Computed values

HSE06 (partly with r²SCAN force constants) + T-matrix and Boltzmann transport predicts that interstitial Ni in bixbyite In2O3 (Ia-3) (charge +4, no free-carrier scattering, 1e20 defects/cm³) (remark: the same calculation in r2SCAN missed its lab check on dopants that give free carriers; the defect's scattering is probably a little low) has a LTC at 300 K with the defect modelled as massless and altering only the interatomic force constants of 7.87 W m-1 K-1. r²SCAN + T-matrix and Boltzmann transport gives La at a substitutional site (La_C) in carbon (C) (Fd-3m, no. 227) (charge-neutral, 1 unpaired spin) (remark: this method missed its lab check; leaves out scattering by the defect's spin or reorientation; rough, as it's largely extrapolated to long waves; rough, as its electronic state depends on the k-points; the force constants are rough) a κ_lat(300 K) at a defect concentration of 1×10²¹ cm⁻³ of 80.7 W m-1 K-1.